1. LiVO3 (lithium vanadium oxide) (P2_1/m): r2SCAN+rVV10 net magnetization 0.00 μB per atom
2. Os3Ta3SiB2 (P-62m): r²SCAN mass density 16.35 g/cm3, E_coh 7.81 eV atom⁻¹, density of states at the Fermi energy 0.416 per eV per atom
3. EuRhB (europium rhodium boride) (I4/mmm): PBE mass density 7.27 g/cm3, ΔE vs. competing phases 176 meV per atom, E_coh 5.01 eV atom⁻¹, density of states at the Fermi energy 0.88 per eV per atom
4. Rb2PdH2 (I4/mmm): evGW0 from PBE smallest direct gap from eigenvalue self-consistent GW0 2.72 eV
5. SrAgGe (P63/mmc), no spin: r²SCAN V/N 25.9 Å³/atom
6. LaCrGe3 (lanthanum chromium germanide) (P6_3/mmc): PBE mass density 7.06 g/cm3, E_coh 4.36 eV atom⁻¹, density of states at the Fermi energy 0.43 per eV per atom
7. ReTe2 (rhenium telluride) (P-1): HSE06 theoretical Eg^dir 1.11 eV
8. Cs2CuRhBr6 (cesium copper rhodium bromide) (Fm-3m): r2SCAN+rVV10 formation energy per atom -1.11 eV atom⁻¹
9. CaCoGe3 (I4mm): r²SCAN formation energy per atom -0.35 eV atom⁻¹
10. CsCd(NO2)3 (R3): PBE mass density 3.64 g/cm3, ΔE vs. competing phases 86 meV per atom, E_coh 3.94 eV atom⁻¹
11. Li2NiCrO4 (Imma): r²SCAN (remark: the magnetic order is undecided) maximum local magnetic moment 2.15 Bohr magnetons, μ0M 0.69 T, magnitude of the spin polarization at the Fermi level 100 %, energetic preference for ferromagnetism over the lowest-lying alternative ordering 2 meV per magnetic atom
12. TiV2B6 (titanium vanadium boride) (P6/mmm): PBE V/N 8.1 Å³/atom
13. NaMgPS4 (I-4): r²SCAN mass density 2.21 g/cm3, ΔE vs. competing phases 35 meV per atom, E_coh 3.53 eV atom⁻¹
14. CsS3 (cesium sulfide) (P-1): PBE formation energy per atom -0.56 eV atom⁻¹
15. TaO2Br2 (P-1): r2SCAN+rVV10 mass density 6.17 g/cm3, ΔE vs. competing phases 25 meV per atom, E_coh 5.40 eV atom⁻¹
16. Hg4O2BrF (C2): r2SCAN+rVV10 mass density 9.79 g/cm3, ΔE vs. competing phases 32 meV per atom, E_coh 2.04 eV atom⁻¹
17. Rb2SnI4 (rubidium tin iodide) (Cmce): r2SCAN+rVV10 V/N 47.3 Å³/atom
18. BaMgZnAs2 (P42/mmc): r²SCAN formation energy per atom -0.98 eV atom⁻¹
19. La-Pt-Cd compound LaPtCd2 (Cmcm): r²SCAN net magnetization 0.00 μB per atom
20. Ba2YAg5S6 (C2/m): HSE06 formation energy per atom -1.20 eV atom⁻¹
21. Ti2Na2Sb2O (I4/mmm): PBE formation energy per atom -1.09 eV atom⁻¹
22. Ca3CrN3 (R-3): r²SCAN maximum local magnetic moment 0.98 Bohr magnetons, μ0M 0.00 T, magnitude of the spin polarization at the Fermi level 83 %, energetic preference for ferromagnetism over the lowest-lying alternative ordering -19 meV per magnetic atom
23. Cr2SbAsO6 (R3): HSE06 V/N 15.5 Å³/atom
24. RbFeSe2O6 (P6_3mc): r2SCAN+U net magnetization 0.00 μB per atom
25. Tl4Ca3O9 (thallium calcium oxide) (C2/m): r²SCAN formation energy per atom -1.71 eV atom⁻¹
26. TiP2Se3S3 (P-3): r²SCAN net magnetization 0.00 μB per atom
27. Na3GdBr6 (sodium gadolinium bromide) (R-3): r2SCAN+rVV10 (remark: the crystal is unstable) Vox vs. Na 3.51 V, reduction potential vs. Na 1.62 V, electrochemical window width versus sodium 1.89 V
28. CaThF4 (calcium thorium fluoride) (P4/mmm): r²SCAN formation energy per atom -3.76 eV atom⁻¹
29. ScFe2Si2 (scandium iron silicide) (I4/mmm): PBE mass density 5.06 g/cm3, ΔE vs. competing phases 69 meV per atom, E_coh 5.24 eV atom⁻¹, density of states at the Fermi energy 0.76 per eV per atom
30. CaFe2S4 (calcium iron sulfide) (C2/c): r²SCAN net magnetization 0.00 μB per atom
31. BiTlO2Br (P4/mmm): HSE06 theoretical Eg 2.29 eV
32. CsSr2Cl5 (cesium strontium chloride) (Imm2): r2SCAN+rVV10 mass density 2.99 g/cm3, ΔE vs. competing phases 73 meV per atom, E_coh 4.14 eV atom⁻¹